We ran DFT-r2SCAN on Sr2Pd4As3P [P-4m2] and found that its 11 component of the elastic stiffness tensor in Voigt notation is 139 GPa, its 12 component of the elastic stiffness tensor in Voigt notation is 65.4 GPa, its 13 component of the elastic stiffness tensor in Voigt notation is 80.4 GPa, its 33 component of the elastic stiffness tensor in Voigt notation is 151 GPa, its 44 component of the elastic stiffness tensor in Voigt notation is 34.2 GPa and its 66 component of the elastic stiffness tensor in Voigt notation is 24.5 GPa.

When K2Tl2IrO6 [C2/m] is calculated with DFT-r2SCAN, the 11 component of the elastic stiffness tensor in Voigt notation is 154 GPa, the 12 component of the elastic stiffness tensor in Voigt notation is 65.2 GPa, the 13 component of the elastic stiffness tensor in Voigt notation is 28.9 GPa, the 22 component of the elastic stiffness tensor in Voigt notation is 163 GPa, the 23 component of the elastic stiffness tensor in Voigt notation is 23.5 GPa and the 33 component of the elastic stiffness tensor in Voigt notation is 85.9 GPa.

When Mg5Zn2In [I4/mcm] is calculated with DFT-r2SCAN, the 11 component of the elastic stiffness tensor in Voigt notation is 76.9 GPa, the 12 component of the elastic stiffness tensor in Voigt notation is 31.0 GPa, the 13 component of the elastic stiffness tensor in Voigt notation is 36.6 GPa, the 33 component of the elastic stiffness tensor in Voigt notation is 59.0 GPa, the 44 component of the elastic stiffness tensor in Voigt notation is 18.6 GPa and the 66 component of the elastic stiffness tensor in Voigt notation is 18.4 GPa.

When Rb2AgNbS4 [Fddd] is calculated with r2SCAN+rVV10, the 44 component of the elastic stiffness tensor in Voigt notation is 5.3 GPa, the 55 component of the elastic stiffness tensor in Voigt notation is 6.7 GPa and the 66 component of the elastic stiffness tensor in Voigt notation is 11.8 GPa.

We ran r2SCAN+rVV10 on SrLaPd [Cmcm] and found that its 11 component of the elastic stiffness tensor in Voigt notation is 62.5 GPa, its 12 component of the elastic stiffness tensor in Voigt notation is 15.8 GPa, its 13 component of the elastic stiffness tensor in Voigt notation is 32.1 GPa, its 22 component of the elastic stiffness tensor in Voigt notation is 34.7 GPa, its 23 component of the elastic stiffness tensor in Voigt notation is 23.8 GPa and its 33 component of the elastic stiffness tensor in Voigt notation is 43.8 GPa.

We ran DFT-r2SCAN on IrTa(PO4)3 [P1] and found that its 24 component of the elastic stiffness tensor in Voigt notation is 6.1 GPa, its 25 component of the elastic stiffness tensor in Voigt notation is 1.8 GPa, its 26 component of the elastic stiffness tensor in Voigt notation is 0.1 GPa, its 34 component of the elastic stiffness tensor in Voigt notation is 0.9 GPa, its 35 component of the elastic stiffness tensor in Voigt notation is 0.6 GPa and its 36 component of the elastic stiffness tensor in Voigt notation is -1.1 GPa.

We ran DFT-r2SCAN on Nb3SiC [Cmcm] and found that its 44 component of the elastic stiffness tensor in Voigt notation is 118 GPa, its 55 component of the elastic stiffness tensor in Voigt notation is 147 GPa and its 66 component of the elastic stiffness tensor in Voigt notation is 166 GPa.

When VCr2C [Cmcm] is calculated with DFT-r2SCAN, the 11 component of the elastic stiffness tensor in Voigt notation is 519 GPa, the 12 component of the elastic stiffness tensor in Voigt notation is 202 GPa, the 13 component of the elastic stiffness tensor in Voigt notation is 202 GPa, the 22 component of the elastic stiffness tensor in Voigt notation is 436 GPa, the 23 component of the elastic stiffness tensor in Voigt notation is 230 GPa and the 33 component of the elastic stiffness tensor in Voigt notation is 496 GPa.